DFT results

| formula | symmetry | case | functional | remark | result |
|---|---|---|---|---|---|
| clean rhodium (111) surface | - | ordered monolayer of the sulfonic acid C4H10O3S (R-SO3H → RSO3* + ½ H2, R = butyl), surface density 4.6 molecules per nm², 2 in each cell | optB88-vdW on rev-vdW-DF2 geometries | this kind of calculation missed its lab check; such changes were mostly too negative; noisy by about 0.05 eV | ΔWF upon coating -1.33 eV |
| alpha-quartz silica | P3221, no. 154 | P–Sn complex (P_Si–Sn_Si), most stable configuration of each charge state | DD-r2SCAN | not checked against measurements | lowest eigenvalue of the elastic dipole tensor in charge state +1, with the Fermi level at the VBM (positive for lattice expansion) -4.3 eV; middle eigenvalue of the elastic dipole tensor, charge state +1, EF at the valence band maximum (positive for lattice expansion) 2.0 eV; most positive principal value of the elastic dipole tensor for charge state +1, Fermi level pinned at the VBM (positive for an expansive defect) 4.0 eV |
| beryllium | P63/mmc, no. 194 | tensile axis ∥ [0001], all other σij = 0 | RPBE | the same calculation in r2SCAN missed its lab check | theoretical tensile strength, taken at the first true-stress peak 21.1 GPa |
| aqueous oxidation of the Si-H bond of Si(OH)-H on an edge of a ten-atom cage cut from silicon and capped with H, as on a (100) face (a cluster model of silicon) by peracetic acid with HF | - | +3 explicit H2O, [etchant] = 1 mol/L, preassociated, alternative to the lowest path, single-step oxidation | PBE0-D3(BJ)/SMD//B3LYP-D4 | this method missed its lab check | Δ‡G at 25 °C (greatest increase from the reactants or any preceding local minimum) 88.0 kJ/mol |
| Hf0.25Zr0.75O2 (polar orthorhombic Pca2₁) doped with Y on 6.25% of the cation sublattice and charge-balanced by vacancies on 1.56% of O sites | - | fully relaxed Zr23Hf7Y2O63 supercell, one special quasi-random structure | DFT (PBEsol) | - | a 5.260 Å; unit-cell edge b 5.058 Å; c 5.091 Å |
| beta-gallium oxide | - | Zn atom occupying a Ga lattice site (Zn_Ga), 4-fold O-coordinated Ga site, mean distance 1.84 Å, total magnetic moment 1 μB for q = 0 and 0 μB for q = -1, metastable configuration for q = -1 | HISS | the host also self-traps holes; such barriers missed their lab check, and real ones can be far lower | Marcus-theory energy barrier to hole capture, initial charge -1 0.01 eV |
| hexagonal boron nitride | - | C–vacancy complex (C_B–Va_B), at the measured lattice, charge 0, spin 1, about Cs symmetry, nucleus: N with 1 C at 1.30 Å and 1 B at 1.45 Å, 2.77 Å from the atom with the most spin | DD-PBE0 on HSE06 geometries | not fully relaxed | a_iso(¹⁴N) 37.3 MHz; dipolar hyperfine coupling T of ¹⁴N (A∥ = A_iso + 2T) 5.41 MHz; ¹⁴N nuclear quadrupole coupling constant -2.52 MHz; Voronoi atomic spin population ρ 0.212 electrons |
| cubic boron arsenide | - | Mn atom occupying a B lattice site (Mn_B), spin magnetic moments of 4 and 5 μB in charge states 0 and -1, respectively | HISS | - | configuration coordinate displacement ΔQ for the 0/-1 transition 1.28 amu^½ Å; maximum atomic displacement between charge states 0 and -1 0.07 Å |